{"compound": "rhombohedral Zn6HgSe3Te4", "space_group": "R3m, #160", "method": "hybrid DFT (HSE06)", "calculated minimum direct band gap [eV]": 0.616, "harmonic mean of the directional hole effective masses [mₑ]": 0.286}
{"compound": "tetragonal CaCuSb", "space_group": "P4/nmm, #129", "method": "OFR2", "average DOS within approximately ±0.4 eV of the Fermi level [states/eV per atom]": 0.144}
{"compound": "rhombohedral Sc2TeS", "space_group": "R3m, #160", "system": "ε_biax = +1% in the (11-20) plane", "method": "DFT (r2SCAN)", "Fermi velocity averaged over the Fermi surface [10⁵ m/s]": 2.739, "elastic strain energy [meV/atom]": 2.365, "average in-plane normal stress (+ tensile, − compressive) [GPa]": 1.762}
{"compound": "orthorhombic CsRbPdH4", "space_group": "Pmmm, #47", "method": "WC", "volume [Å^3/atom]": 22}